Simulation summary

Compound & Case & Functional & Remark & Result \\
\hline
the gas-phase abstraction MoCl5 + SiH3 → MoCl4 + SiH3Cl & - & ωB97X-D3(BJ) & - & reaction entropy at 298 K and 1 bar -2.2 J/(mol K); zero-point contribution to the reaction enthalpy 8.4 kJ/mol \\
gaseous ZnEt2(AsH3) & name: (arsine)diethylzinc & ωB97X-D3(BJ) & - & Zn-C distance (center to ligand) 1.968 Å; Zn-As distance 2.927 Å; smallest As-Zn-C angle 93 degrees; largest As-Zn-C angle 99 degrees; C-Zn-C angle 168 degrees \\
short-circuited VN(111)/HfO2(001)/VN(111) capacitor with a polar Pca2_1 film and V-terminated electrodes & 8 cation layers, rock-salt VN strained to match the film, abrupt interfaces, single domain, polarization referenced to cubic fluorite & LDA on r²SCAN+rVV10 geometries & not checked against measurements & out-of-plane electric field in the film (negative if it opposes the polarization) 1.8 MV/cm \\
antipolar orthorhombic (Pbca) Hf0.5Zr0.5O2 with Si on 6.25% of the cation sites & clamped to the polar phase's (001) plane at -3% biaxial strain, in its own lowest orientation, one quasi-random Hf15Zr15Si2O64 cell & DFT (PBEsol) & not checked against measurements & energy relative to the polar Pca21 film -21.8 meV per formula unit \\
the product complex of the gas-phase ligand exchange B(CH3)3 + AlH3 → BH(CH3)2 + AlH2(CH3) & singlet & PBE0-D3(BJ)//ωB97X-D3(BJ) & not checked against measurements & enthalpy at 298 K relative to the separated reactants -123.1 kJ/mol \\
gas-phase dissociative electron attachment e⁻ + ZrCp(OH)3 → Zr(OH)3⁻ + Cp & - & B2GP-PLYP-D3(BJ)//ωB97X-D3(BJ) & not checked against measurements & thermochemical threshold energy at 0 K 3.78 eV \\
reaction Zn(N(CH3)2)(C2H5)* → Zn(N(CH3)2)* + C2H5* on Mo(110) & - & optB88-vdW//rev-vdW-DF2 & this method puts whole depositions too far uphill & reaction energy (each species adsorbed separately) -0.56 eV \\
gas-phase reaction Si(OtBu)4 + H2S → Si(OtBu)3(SH) + tBuOH & - & transition-state theory on ωB97M-V & not checked against measurements; the barrier from the reactants' complex may be much higher & log10 of the rate per molecule in s⁻¹ under 100 Pa of the co-reactant (200 °C) -17.0; log10 of the rate per molecule in s⁻¹ under 100 Pa of the co-reactant (300 °C) -13.6; log10 of the rate per molecule in s⁻¹ under 100 Pa of the co-reactant (400 °C) -11.3 \\